Calculations on an S atom (in C2H5S; bonded to C, and to 3 Ni of the surface) of reacted EtSH (split into C2H5S (on Ni) and H (on Ni)) on adsorbate-free Ni (111) facet (coverage 1.20 per nm²) with PBEsol ΔSCF on r²SCAN+rVV10 geometries (remark: its lab check passed, but had no case like this; other products may be lower) yield a S 2p3/2 core-level binding energy relative to EF (calibrated against one experimental peak) of 162.43 eV.
Calculations on a substitutional La impurity at the Cd site in CdTe (in the growth that favours it most, with chemical potentials relative to the elements of -3.14 eV for La and 0 eV for Cd) with r²SCAN+rVV10 with HSE06 band edges (remark: not checked against measurements) yield a formation energy at the VBM for charge state +1 of 0.42 eV and a midgap formation energy of 1.20 eV.
Calculations on the reactant complex of the gas-phase oxidative addition RhH(PF3)3 + NH3 → RhH2(NH2)(PF3)3 (singlet) with PBE0-D3(BJ)//ωB97X-D3(BJ) (remark: not checked against measurements) yield an enthalpy relative to the separated reactants at 298 K of -87.8 kJ mol⁻¹.
Calculations on a substitutional C impurity at the O site next to a substitutional Y impurity at the Al site in sapphire (Al2O3) (charge -1, spin 1/2, about C1 symmetry, nucleus: O with 3 Al at 1.81 to 1.95 Å and 1 Y at 2.12 Å, 4.2 Å from the atom with the most spin) with HSE06 yield a ¹⁷O principal hyperfine coupling constant (smallest in magnitude) of -7.16 MHz, a principal component of A(¹⁷O) with the second-largest magnitude of -7.23 MHz, a ¹⁷O A-tensor eigenvalue of largest magnitude of -15.5 MHz and an A_iso^core(¹⁷O) of 2.08 MHz.
Calculations on the reaction RhCl(CO)2* → RhCl(CO)* + CO* on Si-terminated MnP-type RhSi(011) (axes b < a < c) precovered with 7.6 Cl per nm² (1.58 nm² cell) with r²SCAN+rVV10//rev-vdW-DF2 (remark: the same calculation in rev-vdW-DF2 missed its lab check on clean surfaces' barriers; the layer rearranges into a higher form than its reference, and a lower one may exist; an adsorbed state may be short-lived) yield a forward activation barrier from the adsorbed reactant of 0.67 eV.
Calculations on an O atom (bonded to 2 In and 2 Ga at 1.83 to 2.37 Å) in amorphous In-Ga oxide (In:Ga = 3:1) (defect-free, quenched sample 5) with HSE06 on r²SCAN geometries (remark: such values missed their lab check; a learned potential made the glass; the sign means little, as η is near 1) yield a ¹⁷O NMR quadrupolar coupling parameter C_Q of -3.02 MHz.
With PBEsol ΔSCF on r²SCAN+rVV10 geometries, we obtain for a surface N atom (bonded to 2 H and Al, and to Al of the adsorbate; donating 2 H bonds to N; level with the adsorbate-free surface's top heavy atom) beside the adsorbed product of the step N-AlEt2* + N2H4 → N-AlEt(NHNH2)* + C2H6 (earlier: AlEt3 monomer binds at N-H and loses Et as C2H6) on AlN(10-10) with one NH2 adsorbed at each top-layer Al site and one H at each top-layer N site (coverage 1.08 per nm²) (remark: its lab check passed, but had no case like this; the product may have lower forms) a N 1s binding energy (referenced to the vacuum level of the adsorbate-free surface, calibrated to one measured line) of 402.61 eV and a ΔBE(N 1s) vs. the substrate peak of 1.67 eV.
Calculations on Na on Sr's site next to Sc on Ti's site in tetragonal SrTiO3 (I4/mcm) (charge -1, spin 1/2, about C1 symmetry, nucleus: Sr with 12 O at 2.63 to 2.88 Å, 2.87 Å from the atom with the most spin) with HSE06 (remark: this charge is never the stable one; some of the distortion may be the host's own; the isotropic part lacks core polarization) yield a ⁸⁷Sr principal hyperfine coupling constant of smallest magnitude of 2.65 MHz, a strontium-87 hyperfine tensor eigenvalue with the middle absolute value of 3.16 MHz and a largest-magnitude principal value of the ⁸⁷Sr hyperfine tensor of 3.31 MHz.
With r²SCAN+rVV10, we obtain for a substrate-free ZrO2 film with a thickness of 6 cation layers, cut parallel to the (100) plane of the polar Pca21 crystal (polar axis c, 1×2 cell, bare, doped with 1 Sn for Zr per 51 Å² cell, dopants in the second cation layer) (remark: this method missed its lab check; the doped film is only metastable with the dopants in the middle) a segregation energy from the film's middle (negative if favorable) of -0.068 eV per Sn.
With r2SCAN, we obtain for a Ga antisite on the As site next to a substitutional Si impurity at the As site in GaAs (charge -1, Cs symmetry, local vibrational mode: the 2nd highest of 3) (remark: the structure may be metastable in r2SCAN; a nearby empty level may soften the modes too much) an isotopic shift Δν in the harmonic approximation (³⁰Si relative to ²⁸Si at the Si atom of the defect) of -9.9 cm⁻¹.
With r2SCAN, we obtain for rutile GeO2 (P42/mnm) with a 6.25% Mo fraction on the Ge sublattice (2.2×10²¹ cm⁻³) (periodic array of neutral dopants, at the undoped r2SCAN lattice) (remark: not checked against measurements) a mean linear eigenstrain of the cell of 0.517 %, a fractional change in the c lattice constant if the supercell were relaxed of 0.784 %, a lattice strain perpendicular to the c axis upon cell relaxation of 0.384 %, a ratio of linear lattice strain to dopant concentration, ε/N of 2.31 Å³ and a calculated energy gap change attributable purely to doping-induced lattice strain of -0.233 eV.
With r²SCAN on HSE06 geometries, we obtain for a substitutional Al impurity at the Zr site next to a substitutional N impurity at the O site in monoclinic ZrO2 (charge +3, spin 1/2, on the O site with 3 Zr at a mean 2.09 Å, about C1 symmetry, nucleus: N with 2 O at 1.30 to 1.35 Å, 1 Al at 1.92 Å and 1 Zr at 2.86 Å, part of the defect and with the most spin) a ¹⁴N nuclear quadrupole coupling constant of 4.78 MHz and a ∫(ρ↑ − ρ↓) dV over the atom's Voronoi cell of 0.545 electrons.
With r2SCAN, we obtain for a Ga atom (neighbours O at 1.87, 1.88, 1.96 and 1.98 Å; H at 1.79 Å; nearest metal Zn at 3.01 Å; 1.79 Å from the defect) at an O vacancy holding one H (charge +1; as H on metal; the missing O was bonded to 1 In, 1 Ga and 1 Zn; nearest metals Ga at 1.8 Å, Zn at 2.0 Å, In at 2.2 Å, In at 3.3 Å and In at 3.7 Å) in amorphous In-Ga-Zn oxide (In:Ga:Zn = 10:1:1) (remark: not checked against measurements; a learned potential made the glass; the structure isn't a minimum in HSE06; without the cell's charged background, about 0.2 eV higher per unit of positive charge; with the core hole its sign may differ) a ΔEB(Ga 1s, initial state) with respect to the pristine-film Ga average of 0.18 eV and an initial-state chemical shift of the Ga 1s XPS binding energy from the same atom's defect-free value of 0.56 eV.
Calculations on one impact of a neutral 15 eV Ar atom on bare MgO(100) slab (incident along the normal, aimed at a point 0.1 Å from the highest Mg atom, on a line that passes 0.10 Å from Mg at the top and 0.09 Å from O 2.1 Å below the top, slab at 0 K) with r²SCAN molecular dynamics (remark: the total energy wasn't well conserved; one trajectory, not a mean) yield a final KE of the retained atoms (t = 217 fs) of 4.44 eV, a final potential energy gain after 217 fs of 4.82 eV and a dissipated energy E_diss from damping that mimics the surrounding solid (end of run, 217 fs) of 3.13 eV.
With RPBE ΔSCF on r²SCAN+rVV10 geometries, we obtain for a C atom (bonded to 2 H, N and C; one of 8 alike) of intact adsorbed Hf(NEt2)4 on bare Ru(0001) (coverage 0.63 per nm²) (remark: not checked against measurements) a core-level C 1s binding-energy shift (relative to C bonded to 2 H, N and C in gaseous Hf(NEt2)4, a mean over 8 such atoms, after adding the adsorbate-free surface's work function) of -0.19 eV.
With HSE06 on r²SCAN geometries, we obtain for a Zn atom (bonded to 4 O; 3.02 Å from the defect) at an O vacancy holding two H (charge 0; as two H on metals; the missing O was bonded to 2 Ga and 1 Zn; nearest metals Ga at 1.8 Å, Ga at 1.9 Å, Zn at 2.5 Å, Ga at 2.6 Å and Zn at 3.2 Å) in amorphous In-Ga-Zn oxide (In:Ga:Zn = 1:3:6) (remark: such values missed their lab check; a learned potential made the glass) a ⁶⁷Zn NMR quadrupolar coupling parameter C_Q of -27.9 MHz.
Calculations on a substitutional Al impurity at the Si site next to a substitutional F impurity at the O site in hafnon (HfSiO4) (charge +1, spin 1/2, about C1 symmetry, nucleus: O with 1 Si at 1.63 Å and 2 Hf at 2.13 to 2.27 Å, 2.77 Å from the atom with the most spin) with HSE06 yield a ¹⁷O principal hyperfine coupling constant (smallest in magnitude) of 0.84 MHz, a principal component of A(¹⁷O) with the second-largest magnitude of 1.00 MHz, a ¹⁷O A-tensor eigenvalue of largest magnitude of -13.6 MHz and an A_iso^core(¹⁷O) of 3.81 MHz.
Calculations on interstitial He in CuAu-I ordered InGaAs2 (P-4m2) (an ordered alloy, in the lowest form on its migration path) with PBEsol (remark: a rival form or path lies close; not checked against measurements) yield a relaxation volume in charge state 0 of 4.0 Å³.
Calculations on a surface F atom (bonded to Sn, and to Mo of the adsorbate; level with the adsorbate-free surface's top heavy atom) beside reacted MoO2Cl2 (turned into Cl2FMoO2 (with F from the slab, on F and Sn)) on fluorinated rutile SnO2(110) with terminal and bridging F coverages of 4.7 and 4.7 nm⁻² (coverage 0.78 per nm²) with r²SCAN on r²SCAN+rVV10 geometries (remark: other products may be lower) yield a F Bader charge (ground state) of -0.73 e and a Bader charge of F with the core hole (hole charge included) of -0.01 e.
With PBE0-D3(BJ)/SMD//B3LYP-D4, we obtain for Si-Si scission by OH⁻(aq) (Si model cluster: SiH2(SiH3)-SiH3) (no further explicit waters, etchant at 1 mol/L, associative path) (remark: this method missed its lab check; with so few waters the separated reactants lie too high, so the etchant seems too reactive) a ΔGRC relative to isolated reactants (T = 25 °C) of 15.6 kJ mol⁻¹, an activation free energy from the separated reactants to the first transition state (Si–O bond formation) at 25 °C of 32.3 kJ mol⁻¹, a relative free energy ΔG of the adduct IM1 at 25 °C (separated reactants taken as zero) of -21.5 kJ mol⁻¹, a ΔG of the second intermediate vs. separated reactants (bond broken, new group bound to the center, 25 °C) of -21.7 kJ mol⁻¹, a Gibbs free energy of TS3 (H transfer) relative to the separated reactants at 25 °C of -14.4 kJ mol⁻¹ and a Gibbs free energy of the product complex relative to the separated reactants at 25 °C of -73.9 kJ mol⁻¹.
Calculations on a Zn atom (bonded to 4 O at 1.96 to 2.12 Å) (the higher in coupling of 2 such) in amorphous Ga-Zn mixed oxide with a molar Ga-to-Zn ratio of 1:5 (defect-free, quenched sample 4) with r2SCAN (remark: such values missed their lab check; a learned potential made the glass) yield a ⁶⁷Zn NMR quadrupolar coupling parameter C_Q of 38.3 MHz and an asymmetry parameter of the nuclear quadrupole interaction of 0.24.
Calculations on gaseous 1,3-C4H6 (name: 1,3-butadiene) with binary-encounter-Bethe (BEB) theory on G0W0 levels//ωB97X-D3(BJ) (remark: not checked against measurements) yield a peak position of the electron-impact ionization cross section of 72 eV.
With r²SCAN+rVV10, we obtain for an N atom (bonded to 2 C, and to Ta of the surface) of intact adsorbed pyridine on a-Ta2O5 functionalized with OH at 4.7 groups/nm² (coverage 0.79 per nm²) (remark: one small patch, and a learned potential made the glass; the surface is metastable, as it has a lower form) a length of the N–C bond of 1.34 angstrom, a N(adsorbate)-Ta(surface) bond distance of 2.33 angstrom and a Δz above the uppermost heavy atom of the adsorbate-free surface of -1.8 angstrom.
With optB88-vdW//rev-vdW-DF2, we obtain for MoO2Br2* + Al* → MoO2Br* + AlBr* over Mo(110) at an Al precoverage of 14.3 per nm² (1.12 nm² cell) (remark: the same calculation in rev-vdW-DF2 missed its lab check on clean surfaces' barriers; an adsorbed state may be short-lived; it may split as it lands) an activation energy relative to the separately adsorbed reactants of 0.44 eV.